hexagonal WMoSe4 in #187 (carriers: holes) was studied in PBEsol, with the gap widened to HSE06's, where its ε∞ (scissor-corrected to the HSE06 gap) equals 12.5 and its static relative permittivity εr with the bandgap opened to match HSE06 equals 12.9.

Within PBEsol, with the gap widened to HSE06's, rhombohedral BC2N in #160 (carriers: holes) is found to have an ε∞ (scissor-corrected to the HSE06 gap) of 4.9 and a static relative permittivity εr with the bandgap opened to match HSE06 of 5.8.

Within PBEsol, with the gap widened to HSE06's, rhombohedral La3BiS6 in #148 is found to have an ε∞ (scissor-corrected to the HSE06 gap) of 6.2 and a static relative permittivity εr with the bandgap opened to match HSE06 of 17.3.

orthorhombic magnesium tin nitride in #33 was studied in PBEsol, with the gap widened to HSE06's, where its ε∞ (scissor-corrected to the HSE06 gap) equals 5.2 and its static relative permittivity εr with the bandgap opened to match HSE06 equals 9.3.

tetragonal MgGa2SnN4 in #121 was studied in PBEsol, with the gap widened to HSE06's, where its ε∞ (scissor-corrected to the HSE06 gap) equals 5.5 and its static relative permittivity εr with the bandgap opened to match HSE06 equals 10.0.

rhombohedral GaSiAsSe in #160 (carriers: holes) was studied in PBEsol, with the gap widened to HSE06's, where its ε∞ (scissor-corrected to the HSE06 gap) equals 8.4 and its static relative permittivity εr with the bandgap opened to match HSE06 equals 9.8.

cubic Rb2Sn2O3 in #199 (carriers: holes) was studied in PBEsol, with the gap widened to HSE06's, where its ε∞ (scissor-corrected to the HSE06 gap) equals 4.3 and its static relative permittivity εr with the bandgap opened to match HSE06 equals 9.1.

rhombohedral InGaO3 in #148 (carriers: electrons) was studied in PBEsol, with the gap widened to HSE06's, where its ε∞ (scissor-corrected to the HSE06 gap) equals 4.2 and its static relative permittivity εr with the bandgap opened to match HSE06 equals 13.8.

tetragonal boron arsenide in #136 (carriers: holes) was studied in PBEsol, with the gap widened to HSE06's, where its ε∞ (scissor-corrected to the HSE06 gap) equals 8.5 and its static relative permittivity εr with the bandgap opened to match HSE06 equals 8.6.

trigonal ruthenium(II) bromide in #164 (carriers: holes) was studied in PBEsol, with the gap widened to HSE06's, where its ε∞ (scissor-corrected to the HSE06 gap) equals 7.1 and its static relative permittivity εr with the bandgap opened to match HSE06 equals 7.5.

WSeS in R3m (carriers: electrons) was studied in PBEsol, with the gap widened to HSE06's, where its ε∞ (scissor-corrected to the HSE06 gap) equals 10.7 and its static relative permittivity εr with the bandgap opened to match HSE06 equals 10.9.

HfSnO3 in R-3 (carriers: holes) was studied in PBEsol, with the gap widened to HSE06's, where its ε∞ (scissor-corrected to the HSE06 gap) equals 4.0 and its static relative permittivity εr with the bandgap opened to match HSE06 equals 14.0.